Relaxed structures from a DFT study of Mg substituting for Si at the (211) twin boundary in C11b WSi2

They can include metastable forms and reference structures, such as a clean host or a free molecule. Learned potentials proposed many of the starting structures, and made any amorphous part.

A slab (MgSi107W54), relaxed in r2SCAN with the first 27 atoms held:
162
Lattice="9.3358 3.9674 0 -2.8725 7.9348 0 0 0 38.05" pbc="T T F"
Si 0.029 4.459 16.328
Si 7.211 4.459 16.328
Si 2.183 8.426 16.328
W 5.057 3.091 16.752
W 0.03 7.058 16.752
W 7.212 7.058 16.752
Si 2.868 1.698 17.099
Si 5.023 5.665 17.099
Si 7.177 9.633 17.099
W 0.805 2.892 18.322
Si 3.208 4.113 18.301
Si 0.98 5.388 18.327
Si 8.161 5.387 18.327
W 2.959 6.859 18.322
Si -1.819 8.081 18.301
Si 5.363 8.081 18.301
Si 3.134 9.355 18.327
W 5.113 10.826 18.322
Si 2.838 1.694 19.545
Si 4.993 5.662 19.545
Si 7.147 9.629 19.545
W 5.024 3.082 19.888
W -0.003 7.05 19.888
W 7.179 7.05 19.888
Si 0.002 4.45 20.311
Si 7.183 4.449 20.311
Si 2.156 8.417 20.311
Si 1.235 6.332 6.495
Si 8.417 6.332 6.495
Si 3.39 10.3 6.495
W -0.725 4.819 7.057
W 6.456 4.819 7.057
W 1.429 8.787 7.057
Si 4.274 3.494 7.413
Si -0.753 7.462 7.413
Si 6.428 7.462 7.413
Si 2.178 2.005 7.846
Si 4.332 5.973 7.846
Si 6.487 9.94 7.846
W 0.004 0.66 8.361
W 2.158 4.627 8.361
W 4.313 8.595 8.361
Si 0.028 3.202 8.73
Si 7.209 3.202 8.73
Si 2.182 7.17 8.73
Si 0.005 5.776 9.274
Si 7.186 5.776 9.274
Si 2.159 9.743 9.274
W 5.041 4.364 9.784
W 0.014 8.332 9.784
W 7.196 8.332 9.784
Si 2.884 2.96 10.198
Si -2.143 6.927 10.198
Si 5.039 6.927 10.198
Si 0.731 1.537 10.645
Si 2.886 5.504 10.645
Si 5.04 9.472 10.645
W 0.737 4.106 11.154
W 7.919 4.106 11.154
W 2.892 8.074 11.154
Si 5.769 2.704 11.622
Si 0.742 6.672 11.622
Si 7.923 6.672 11.622
Si -1.421 5.253 12.089
Si 5.761 5.253 12.089
Si 0.734 9.22 12.089
W 3.609 3.849 12.567
W -1.418 7.816 12.567
W 5.763 7.816 12.567
Si 1.462 2.45 13.047
Si 3.617 6.418 13.047
Si 5.771 10.385 13.047
Si 1.448 4.995 13.471
Si 8.629 4.995 13.471
Si 3.602 8.962 13.471
W -0.699 3.582 13.981
W 6.483 3.582 13.981
W 1.456 7.549 13.981
Si 4.333 2.186 14.457
Si -0.694 6.153 14.457
Si 6.487 6.153 14.457
Si 4.301 4.723 14.888
Si -0.726 8.69 14.888
Si 6.455 8.69 14.889
W 2.158 3.326 15.371
W 4.313 7.293 15.371
W 6.467 11.26 15.371
Si 0.05 1.916 15.871
Si 2.204 5.884 15.871
Si 4.359 9.851 15.871
Si 0.023 1.909 20.77
Si 2.177 5.877 20.771
Si 4.332 9.844 20.772
W 2.13 3.317 21.279
W 4.285 7.284 21.28
W 6.439 11.251 21.279
Si 4.271 4.713 21.751
Si -0.755 8.68 21.751
Si 6.426 8.68 21.751
Si 4.303 2.175 22.184
Si -0.723 6.143 22.185
Si 6.458 6.143 22.184
W -0.732 3.571 22.655
W 6.45 3.571 22.656
W 1.424 7.539 22.657
Si 1.416 4.989 23.171
Si 8.597 4.989 23.169
Si 3.569 8.954 23.172
Si 1.433 2.444 23.591
Si 3.586 6.409 23.589
Si 5.742 10.376 23.589
W 3.581 3.841 24.086
W -1.448 7.807 24.084
W 5.735 7.807 24.087
Si -1.448 5.239 24.561
Si 5.732 5.24 24.558
Si 0.704 9.207 24.559
Si 5.732 2.697 25.025
Si 0.704 6.662 25.038
Si 7.888 6.666 25.028
W 0.696 4.099 25.476
W 7.885 4.097 25.479
W 2.858 8.063 25.484
Si 0.708 1.536 25.961
Si 2.862 5.505 25.964
Si 5.016 9.466 25.961
Si 2.857 2.956 26.447
Si -2.159 6.915 26.436
Si 5.012 6.915 26.44
W 5.03 4.356 26.894
W -0.017 8.322 26.88
W 7.168 8.32 26.891
Si 0 5.749 27.447
Si 7.168 5.756 27.396
Si 2.142 9.71 27.385
Si -0.013 3.209 27.869
Si 7.158 3.208 27.867
Si 2.092 7.157 27.941
W 2.158 4.584 28.248
W -0.022 0.641 28.272
W 4.303 8.571 28.279
Si 2.135 2.056 28.782
Si 4.235 6.025 28.783
Si 6.442 9.999 28.779
Si 4.319 3.431 29.267
Si -0.662 7.402 29.315
Si 6.461 7.415 29.31
W -0.807 4.836 29.7
W 6.42 4.878 29.704
W 1.425 8.897 29.662
Si -0.708 2.255 30.208
Si 3.587 10.174 30.215
Si 1.445 3.822 30.614
Si 8.561 3.753 30.635
Si 3.522 7.654 30.636
W 1.427 1.102 30.997
W 3.763 5.006 31.034
W 5.707 9.049 30.991
Mg 1.164 6.426 31.074
Si 3.396 2.595 31.542
Si -1.647 6.565 31.536
Si 5.59 6.62 31.566

A slab (MgSi107W54), relaxed in r2SCAN with the first 27 atoms held:
162
Lattice="9.3358 3.9674 0 -2.8725 7.9348 0 0 0 38.05" pbc="T T F"
Si 0.029 4.459 16.328
Si 7.211 4.459 16.328
Si 2.183 8.426 16.328
W 5.057 3.091 16.752
W 0.03 7.058 16.752
W 7.212 7.058 16.752
Si 2.868 1.698 17.099
Si 5.023 5.665 17.099
Si 7.177 9.633 17.099
W 0.805 2.892 18.322
Si 3.208 4.113 18.301
Si 0.98 5.388 18.327
Si 8.161 5.387 18.327
W 2.959 6.859 18.322
Si -1.819 8.081 18.301
Si 5.363 8.081 18.301
Si 3.134 9.355 18.327
W 5.113 10.826 18.322
Si 2.838 1.694 19.545
Si 4.993 5.662 19.545
Si 7.147 9.629 19.545
W 5.024 3.082 19.888
W -0.003 7.05 19.888
W 7.179 7.05 19.888
Si 0.002 4.45 20.311
Si 7.183 4.449 20.311
Si 2.156 8.417 20.311
Si 1.236 6.333 6.495
Si 8.417 6.333 6.495
Si 3.39 10.3 6.495
W -0.725 4.819 7.058
W 6.457 4.819 7.058
W 1.43 8.787 7.058
Si 4.274 3.494 7.414
Si -0.753 7.462 7.414
Si 6.428 7.462 7.414
Si 2.178 2.005 7.846
Si 4.333 5.973 7.846
Si 6.487 9.94 7.846
W 0.004 0.66 8.361
W 2.159 4.627 8.361
W 4.313 8.595 8.361
Si 0.028 3.203 8.73
Si 7.21 3.203 8.73
Si 2.183 7.17 8.73
Si 0.005 5.776 9.274
Si 7.186 5.776 9.274
Si 2.159 9.743 9.274
W 5.042 4.364 9.784
W 0.015 8.332 9.784
W 7.196 8.332 9.784
Si 2.885 2.96 10.198
Si -2.142 6.928 10.198
Si 5.039 6.928 10.198
Si 0.732 1.537 10.645
Si 2.886 5.505 10.645
Si 5.04 9.472 10.645
W 0.738 4.107 11.155
W 7.919 4.106 11.155
W 2.892 8.074 11.155
Si 5.769 2.704 11.622
Si 0.742 6.672 11.622
Si 7.923 6.672 11.622
Si -1.42 5.253 12.09
Si 5.761 5.253 12.09
Si 0.734 9.221 12.09
W 3.609 3.849 12.567
W -1.418 7.816 12.567
W 5.763 7.816 12.567
Si 1.462 2.45 13.047
Si 3.617 6.418 13.047
Si 5.771 10.385 13.047
Si 1.448 4.995 13.471
Si 8.629 4.995 13.471
Si 3.602 8.963 13.471
W -0.698 3.582 13.981
W 6.483 3.582 13.981
W 1.456 7.549 13.981
Si 4.333 2.186 14.458
Si -0.694 6.153 14.458
Si 6.487 6.153 14.458
Si 4.301 4.723 14.889
Si -0.726 8.69 14.889
Si 6.456 8.69 14.889
W 2.158 3.326 15.371
W 4.313 7.293 15.371
W 6.467 11.26 15.371
Si 0.05 1.916 15.871
Si 2.204 5.884 15.871
Si 4.359 9.851 15.871
Si 0.023 1.909 20.77
Si 2.178 5.877 20.77
Si 4.331 9.844 20.772
W 2.13 3.317 21.279
W 4.284 7.284 21.28
W 6.438 11.251 21.279
Si -0.756 8.68 21.749
Si 4.271 4.713 21.751
Si 6.425 8.68 21.751
Si 4.303 2.176 22.184
Si -0.725 6.142 22.184
Si 6.456 6.143 22.186
W -0.732 3.571 22.657
W 6.45 3.571 22.657
W 1.423 7.539 22.655
Si 1.416 4.99 23.168
Si 8.596 4.988 23.168
Si 3.57 8.956 23.172
Si 1.433 2.443 23.587
Si 3.586 6.411 23.592
Si 5.739 10.376 23.591
W 3.581 3.842 24.086
W -1.449 7.806 24.081
W 5.735 7.808 24.088
Si -1.452 5.238 24.559
Si 5.73 5.24 24.562
Si 0.704 9.208 24.556
Si 5.73 2.699 25.029
Si 0.706 6.666 25.028
Si 7.885 6.664 25.029
W 0.701 4.099 25.475
W 7.882 4.097 25.479
W 2.85 8.066 25.478
Si 0.708 1.535 25.957
Si 2.861 5.509 25.975
Si 5.006 9.466 25.98
Si 2.864 2.955 26.433
Si -2.166 6.915 26.429
Si 5.014 6.913 26.438
W 5.017 4.367 26.904
W -0.019 8.32 26.874
W 7.177 8.319 26.901
Si -0.008 5.76 27.397
Si 7.156 5.752 27.411
Si 2.138 9.722 27.397
Si -0.025 3.209 27.857
Si 7.152 3.2 27.866
Si 2.155 7.186 27.91
W 4.308 8.589 28.244
W -0.015 0.647 28.262
W 2.125 4.617 28.268
Si 2.131 2.06 28.774
Si 4.267 6.053 28.847
Si 6.419 9.99 28.768
Si 4.324 3.442 29.299
Si -0.724 7.414 29.299
Si 6.456 7.431 29.316
W 1.329 8.869 29.64
W -0.739 4.875 29.695
W 6.45 4.856 29.715
Si -0.727 2.245 30.207
Si 1.449 6.223 30.222
Si 3.592 10.109 30.22
Si 1.365 3.718 30.621
Si 8.576 3.718 30.615
W 1.387 1.095 30.995
W 3.557 4.976 31.03
W 5.806 9.075 31.016
Si 5.432 6.579 31.423
Si 3.4 2.545 31.516
Si -1.586 6.562 31.526
Mg 3.167 7.844 31.501

A slab (MgSi107W54), relaxed in r2SCAN with the first 27 atoms held:
162
Lattice="9.3358 3.9674 0 -2.8725 7.9348 0 0 0 38.05" pbc="T T F"
Si 0.029 4.459 16.328
Si 7.211 4.459 16.328
Si 2.183 8.426 16.328
W 5.057 3.091 16.752
W 0.03 7.058 16.752
W 7.212 7.058 16.752
Si 2.868 1.698 17.099
Si 5.023 5.665 17.099
Si 7.177 9.633 17.099
W 0.805 2.892 18.322
Si 3.208 4.113 18.301
Si 0.98 5.388 18.327
Si 8.161 5.387 18.327
W 2.959 6.859 18.322
Si -1.819 8.081 18.301
Si 5.363 8.081 18.301
Si 3.134 9.355 18.327
W 5.113 10.826 18.322
Si 2.838 1.694 19.545
Si 4.993 5.662 19.545
Si 7.147 9.629 19.545
W 5.024 3.082 19.888
W -0.003 7.05 19.888
W 7.179 7.05 19.888
Si 0.002 4.45 20.311
Si 7.183 4.449 20.311
Si 2.156 8.417 20.311
Si 1.236 6.332 6.494
Si 8.417 6.332 6.494
Si 3.39 10.3 6.494
W -0.724 4.819 7.057
W 6.457 4.819 7.057
W 1.43 8.786 7.057
Si 4.274 3.494 7.413
Si -0.753 7.462 7.413
Si 6.429 7.462 7.413
Si 2.178 2.005 7.846
Si 4.333 5.972 7.846
Si 6.487 9.94 7.846
W 0.004 0.66 8.361
W 2.159 4.627 8.361
W 4.313 8.594 8.361
Si 0.028 3.202 8.73
Si 7.21 3.202 8.73
Si 2.183 7.17 8.73
Si 0.005 5.776 9.274
Si 7.186 5.776 9.274
Si 2.159 9.743 9.274
W 5.042 4.364 9.784
W 0.015 8.332 9.784
W 7.196 8.332 9.784
Si 2.885 2.96 10.198
Si -2.142 6.927 10.198
Si 5.039 6.927 10.198
Si 0.731 1.537 10.645
Si 2.886 5.504 10.644
Si 5.04 9.472 10.645
W 0.737 4.106 11.154
W 7.919 4.106 11.154
W 2.892 8.074 11.154
Si 5.769 2.704 11.622
Si 0.742 6.672 11.621
Si 7.923 6.672 11.621
Si -1.42 5.253 12.089
Si 5.761 5.253 12.089
Si 0.734 9.22 12.089
W 3.609 3.849 12.567
W -1.418 7.816 12.567
W 5.763 7.816 12.567
Si 1.462 2.45 13.047
Si 3.617 6.418 13.047
Si 5.771 10.385 13.047
Si 1.448 4.995 13.471
Si 8.629 4.995 13.471
Si 3.602 8.962 13.471
W -0.699 3.582 13.981
W 6.483 3.582 13.981
W 1.456 7.549 13.981
Si 4.333 2.186 14.457
Si -0.694 6.153 14.457
Si 6.487 6.153 14.457
Si 4.301 4.723 14.888
Si -0.726 8.69 14.888
Si 6.455 8.69 14.889
W 2.158 3.325 15.371
W 4.313 7.293 15.372
W 6.467 11.26 15.372
Si 0.05 1.916 15.87
Si 2.204 5.884 15.87
Si 4.358 9.851 15.87
Si 0.023 1.91 20.77
Si 2.177 5.877 20.77
Si 4.331 9.844 20.77
W 2.13 3.317 21.281
W 4.284 7.284 21.28
W 6.439 11.252 21.28
Si 4.271 4.713 21.751
Si -0.756 8.68 21.751
Si 6.425 8.68 21.75
Si 4.302 2.176 22.184
Si -0.725 6.144 22.184
Si 6.457 6.144 22.185
W -0.733 3.572 22.658
W 6.449 3.572 22.658
W 1.422 7.54 22.657
Si 1.415 4.99 23.168
Si 8.596 4.99 23.168
Si 3.57 8.957 23.166
Si 1.432 2.445 23.59
Si 3.586 6.411 23.588
Si 5.74 10.38 23.589
W 3.581 3.842 24.089
W -1.448 7.81 24.087
W 5.735 7.809 24.088
Si -1.452 5.241 24.561
Si 5.729 5.239 24.563
Si 0.703 9.208 24.562
Si 5.731 2.7 25.026
Si 0.704 6.669 25.029
Si 7.886 6.667 25.029
W 0.7 4.102 25.477
W 7.882 4.101 25.48
W 2.857 8.067 25.476
Si 0.707 1.538 25.965
Si 2.86 5.5 25.96
Si 5.015 9.472 25.959
Si 2.858 2.949 26.444
Si -2.166 6.924 26.434
Si 5.016 6.918 26.431
W 5.016 4.355 26.909
W -0.02 8.325 26.895
W 7.168 8.323 26.898
Si -0.023 5.758 27.405
Si 7.162 5.755 27.411
Si 2.137 9.723 27.401
Si -0.017 3.212 27.86
Si 7.157 3.213 27.86
Si 2.134 7.172 27.857
W -0.022 0.655 28.269
W 2.125 4.61 28.261
W 4.3 8.585 28.264
Si 2.141 2.066 28.834
Si 4.273 6.018 28.784
Si 6.43 9.996 28.771
Si 4.281 3.465 29.343
Si -0.725 7.433 29.326
Si 6.456 7.416 29.322
W 1.436 8.797 29.645
W -0.764 4.882 29.687
W 6.443 4.877 29.713
Si -0.726 2.283 30.201
Si 1.394 6.222 30.197
Si 3.579 10.184 30.208
Si 8.574 3.728 30.622
Si 3.542 7.7 30.623
Si 1.387 3.748 30.658
W 1.347 1.105 31.01
W 3.529 5.149 31.006
W 5.719 9.041 30.994
Si -1.622 6.585 31.551
Si 5.52 6.578 31.575
Mg 3.887 2.454 31.907
